Hf4ZrC4N [R3m]; MACE-MPA-0 (machine-learned potential); volume per atom: 12.5 Å³ per atom
Cs2LiAlH6 (cesium lithium aluminum hydride) [Fm-3m]; DFT-PBE; CBM effective mass: 0.45 m0
RbMg2AsSe [I-4m2]; DFT (LDA); volume per atom: 30.7 Å³ per atom
TiSiO4 [Pmma]; HSE06+D3(BJ) (remark: doubtful: it includes the strain energy of another functional's geometry); energy relative to the ordered F-43m structure: 16.41 meV/atom